Simulation summary

At the r²SCAN+rVV10 with HSE06 band edges level, the CaMnO$_{3}$(010) [Pnma]/BiVO$_{4}$(010) [C2/c] heterojunction, coincidence cell 2 shows a ΔE$_{v}$ (film relative to the substrate) of -0.270 eV and a ΔE$_{c}$ (film relative to the substrate) of -1.50 eV.
According to r²SCAN+rVV10 with HSE06 band edges, the InSb(110) [F-43m]/SiGe(110) [F-43m] heterojunction, coincidence cell 2 has a ΔE$_{v}$ (film relative to the substrate) of -0.224 eV and a ΔE$_{c}$ (film relative to the substrate) of -1.14 eV.